GW (G0W0 from PBE) run on In2ClI in Amm2 finished: calculated smallest direct gap = 2.044 eV
GW (G0W0 from PBEsol) run on NaCl-type LiH, uniaxial strain ∥ [111]: +2%, transverse dimensions constant finished: calculated smallest direct gap = 4.739 eV
AM05 run on thenardite (Na2SO4) in Fddd finished: calculated smallest direct gap = 5.465 eV
GLLB-SC run on TaVO5 in P2/m, at 5 GPa finished: calculated smallest direct gap = 2.769 eV
PBEsol run on SnPtSe4 (tin platinum selenide), isolated sheet, biaxial strain ε∥ = +1.5% finished: calculated smallest direct gap = 1.295 eV
HSE03 run on rock-salt BaS in Fm-3m finished: calculated smallest direct gap = 2.984 eV [experimental value: smallest direct gap = 3.94 eV (NaCl structure, 2 K, at X)]
PBE run on BaSr2Ti3O9 (barium strontium titanium oxide) in P-3m1 finished: calculated smallest direct gap = 2.035 eV
GFN1-xTB (tight binding) run on W3MoS2Se6 in Pm, +1.5% uniaxial deformation along [010] finished: calculated smallest direct gap = 1.470 eV
PBE0@PBE run on magnesite (MgCO3) finished: calculated smallest direct gap = 8.423 eV
HSE06@PBE run on Sn2GeSiO8 in Cmm2, -3.6% biaxial strain in (010), no Poisson relaxation finished: calculated smallest direct gap = 4.290 eV
HSE06@PBE run on 2H-GaAs, shear strain of +6.75% between the [11-20] and [1-100] directions finished: calculated smallest direct gap = 0.928 eV [experimental value: unstrained GaAs (F-43m): band gap = 1.42 eV (300 K, bulk)]
HSE06@PBE run on In2GaAlO6 (indium gallium aluminum oxide) in P-6m2 finished: calculated smallest direct gap = 3.808 eV